r2SCAN-L predicts that a Ge substitutional on Si (Ge_Si) (10-fold site) in rhombohedral AuCo2Si4 (R-3m) (sublattice concentration 1/16) (remark: doubtful: it includes the strain energy of another functional's geometry) has a substitution energy E_sub of 0.72 eV.

PET-OMAD-S (machine-learned potential) predicts that a Hf substitutional on Ba (Hf_Ba) (14-fold site) in hexagonal SnGa5Ba5 (P-6m2) (sublattice concentration 1/15) has a substitution energy E_sub of 1.72 eV.